Calculations on Mg₂ZnP₂ (Ibam) with r²SCAN yield a calculated density of 3.246 g/cm³, a mean nearest-neighbor separation of 2.495 Å, an a-axis length of 6.285 Å, a b-axis length of 10.60 Å, a c lattice constant of 5.404 Å and a ⟨d⟩ from the P site to its 7 NNs of 2.637 Å.